Simulation summary

When rock-salt zirconium(IV) carbide is calculated with AM05, the C44 is 156.6 GPa, the Hill-averaged Poisson ratio is 0.206, the aggregate compressional wave velocity VP is 8.331 km/s, the S-wave velocity of the polycrystalline material is 5.069 km/s and the Debye temperature from elastic constants is 714.1 K. Measurements on it find a C44 of 159.3 GPa (cubic, single crystal, 298 K), a Poisson's ratio of 0.196 (cubic, polycrystal, 293 K), a longitudinal speed of sound of 8.24 km/s (298 K) and a Debye temperature of 617 K (NaCl type, 298 K, diffraction, X-ray Debye-Waller factors).